First-principles data

We ran DFT-PBEsol on GaBNSb (P3m1) (+3.6% biaxial strain in the (0001) plane) and found that its average in-plane normal stress (+ tensile, − compressive) is 8.292 GPa and its average vF is 3.815 10⁵ m/s.
When Sn₄SSeTe₂ (R3m) (+2.4% (112̄0) biaxial strain) is calculated with PET-OMat-S (machine-learned potential), the average in-plane normal stress (+ tensile, − compressive) is 1.133 GPa.
When Au₂MgF₈ (C2/m) (-4.5% (001) biaxial strain) is calculated with r²SCAN+D3(BJ), the average in-plane normal stress (+ tensile, − compressive) is -8.592 GPa.
When SnSi₄Ge₂C (Cm) (-3% (001) biaxial strain) is calculated with DFT (LDA), the average in-plane normal stress (+ tensile, − compressive) is -5.256 GPa.